Calculated properties

formula, system, functional, remark, average Os–O(oxo) bond length [Å], mean number of H-bonds donated by the solute to the outer waters, average number of HBs accepted from the outer solvating waters
aqueous [OsO4], "tetrahedral, singlet", B3LYP-D4/C-PCM with 12 explicit outer waters, a relaxation didn't converge, 1.705, 0.0, 1